Simulation summary

* rhombohedral ordered Al₀.₅InGa₀.₅O₃ (R3): MACE-MPA-0 (machine-learned potential) c44 73.61 GPa, max. Γ phonon freq. (computed cell) 628.9 cm⁻¹, excess enthalpy over a mechanical mixture of R3 In₃GaO₆ and R3 Al₃GaO₆ 48.45 meV atom⁻¹, Poisson's ratio (Voigt–Reuss–Hill average) 0.307, longitudinal sound speed in the polycrystalline material 6.752 km/s, polycrystalline transverse sound velocity 3.561 km/s